Within PBEsol+D3(BJ), the Te$_\text{P}$ defect (site 3 of 10) in BaSi$_{7}$P$_{10}$ [P1] (1 in every 20 substituted) (remark: doubtful: it includes the strain energy of another functional's geometry) is found to have a substitutional energy of 1.08 eV.
The (100) surface of Mg2Zn3S5 [Imm2] (3.9 Å film) was studied in rMS-RPBEl, where its ionization energy equals 6.32 eV.